[HISS] near-interfacial V_O in an amorphous SiO2/InGaZnO4 bilayer, both layers amorphous, within non-crystalline SiO2, 0.3 Å from interface no. 1 (remark: one site in one model; a nearby site is lower; a lower state of another sort isn't counted; the same calculation in HSE06 missed its lab check): (+2/0) charge transition level above the VBM of amorphous InGaZnO4 = 3.32 eV